First-principles data

C17H12BrCl4NO2 (space group No. 4) by r2SCAN+rVV10 -> dNN(C–H) 1.08 Å, dNN(C–O) 1.21 Å, dNN(C–N) 1.32 Å, minimum C–C interatomic distance 1.38 Å, dNN(C–Cl) 1.75 Å, dNN(C–Br) 1.89 Å
Ti3Fe2Cu (space group P4/mmm) by r2SCAN -> colour parameter L* 75, a* value 2, b* value 1, CIELAB chroma 2
Cs2NaAlBr6 (space group No. 164) by r2SCAN+rVV10 -> energy offset between the first and second valence bands 0.07 eV
Na2SrMnBr6 (space group No. 146) by HSE06 -> calculated E_gap 4.95 eV